DFT results

At the SCAN level, a neutral Tl antisite on the Ga site in a sheet of GaSSeTl (36-atom supercell) (remark: doubtful) shows an IP of 5.68 eV. At the DFT-r2SCAN level, AlB3Ga2N6 (010) (Cm) (t_film = 4.3 Å) shows an IP of 5.11 eV. According to SCAN, a two-dimensional (2D) nanosheet of HfS8TiZr2 has an IP of 6.65 eV. According to PBE+D3, the (001) surface of KF (Fm-3m) (15.9 Å film) has an IP of 6.04 eV. When KF (Fm-3m) is measured, the ionisation energy is 10.44 eV (photoelectric threshold). At the DFT-PBE level, the (001) surface of ZnWO4 (P2/c) (5.0 Å film) shows an IP of 7.82 eV. At the rev-vdW-DF2 level, a two-dimensional (2D) nanosheet of PtSSe5Sn2 (Cm) (1-layer-thick film) (remark: doubtful) shows an IP of 5.88 eV. According to r2SCAN+D3(BJ)-ATM, BrO3Rb (11-20) (R3m) (t_film = 12.3 Å) has an IP of 6.89 eV. At the DFT-PBE level, ferroelectric orthorhombic zirconia (100) (t_film = 5.3 Å) shows an IP of 7.27 eV. At the DFT-PBEsol level, m-hafnium oxide (010) (t_film = 7.7 Å) shows an IP of 3.72 eV. According to DFT (LDA), a two-dimensional (2D) nanosheet of 2H-tin disulfide (2L) has an IP of 6.77 eV. Experimentally, SnS2 (P-3m1) has an ionisation energy of 6.54 eV. At the HSE06@PBE level, a two-dimensional (2D) nanosheet of Bi3SbTe6 (Pm) (1-layer-thick film) shows an IP of 5.46 eV. According to DFT-PBEsol, the (010) surface of Li3Al2GaO6 (C2/m) (4.3 Å film) has an IP of 5.45 eV. At the PBE+D3(BJ) level, a sheet of HfZr2SnSe8 (C2/m) (2 layers) shows an IP of 5.64 eV. According to DFT-PBEsol, BGaSb2 (11-20) (P3m1) (t_film = 4.0 Å) has an IP of 5.07 eV. According to LDA+U, orthorhombic CuO2Sr (001) (t_film = 8.0 Å) has an IP of 4.58 eV. At the DFT-PBEsol level, the (110) surface of Ba3ZnP2S (P4/mmm) (16.5 Å film) shows an IP of 2.82 eV.